DFT results

[r²SCAN] ordered Cd0.75Zn0.25O [P-43m], biaxial ε∥ = -1%, (110) plane: lowest Γ-point phonon frequency excluding acoustic modes (imaginary reported as negative) = 72.56 cm-1
[HISS] BaTiP2S8 [P-3]: calculated band gap = 1.94 eV
[evGW0@r²SCAN] Cd2InAl3O8 [R-3m], on the lattice of Zn2InAl3O8: calculated minimum vertical band gap = 4.866 eV
[GGA-PBEsol] Sr2Sc2Si2PN5 [P1]: calculated band gap = 2.21 eV
[HSE] HfZrCuIn [I4/mmm], at a pressure of 15 GPa (remark: without LO-TO splitting): highest optical phonon frequency at Γ = 245 cm-1
[PET-OMat-S (machine-learned potential)] Yb4Ag3PtSb4 [P-43m]: polycrystalline transverse sound velocity = 1.302 km/s, ΘD (elastic) = 150.1 K
[GGA-PBEsol] AgGeP [R3m] (remark: without LO-TO splitting): highest optical phonon frequency at Γ = 327 cm-1
[PBEsol on HSE06 bands+SOC] CdInPSe [R3m]: spherically averaged electron mobility μn (300 K) = 1857 cm²/(V s), in-plane (basal) electron mobility at 300 K = 1922 cm²/(V s), μe along c at 300 K = 1727 cm²/(V s), isotropically averaged hole mobility (T = 300 K) = 103.4 cm²/(V s), in-plane (ab) hole mobility at 300 K = 125.3 cm²/(V s), hole mobility μh along [001] at 300 K = 59.66 cm²/(V s)
[rSCAN] Hf2Zr3Zn [P4/mmm]: density of electronic states g(E) within roughly 0.2 eV on either side of the Fermi level = 1.187 states/eV per atom
[LC-ωPBE] ordered Cs1.5Rb0.5AgBi [Pm]: calculated minimum vertical band gap = 5.279 eV, Hill shear modulus = 6.33 GPa, Hill-averaged Young's modulus = 16.69 GPa, VRH Poisson's ratio = 0.319, isotropic aggregate VP = 2.085 km/s, polycrystalline transverse sound velocity = 1.075 km/s
[r²SCAN] K2RuO2Cl4 [I4/mmm]: average high-frequency dielectric constant = 3.047, n_avg (long-wavelength limit, mean over directions) = 1.745
[r²SCAN+SOC] Ta3Pd2 [I4/mmm], +1% biaxial strain in the (001) plane (remark: doubtful): E_strain = 2.666 meV per atom
[PET-OMAD-S (machine-learned potential)] In5Ga2N7 [I-4m2]: B0 = 142 GPa
[SevenNet-0 (machine-learned potential)] W2CGe [R3m] (remark: without LO-TO splitting): highest optical phonon frequency at Γ = 605 cm-1
[r²SCAN] MgCd2Se3 [Cmc2_1]: mean interatomic distance between magnesium and its 4 nearest neighbouring atoms = 2.573 Å
[r²SCAN] GaAl4As3P2 [R3m]: lowest Γ-point phonon frequency excluding acoustic modes (imaginary reported as negative) = 57.30 cm-1, average lattice thermal conductivity at 300 K = 45.20 W/mK, phonon thermal conductivity perpendicular to the c-axis at 300 K = 51.77 W/mK, direction-averaged lattice contribution to the thermal conductivity at 300 K with every element isotopically pure = 45.67 W/mK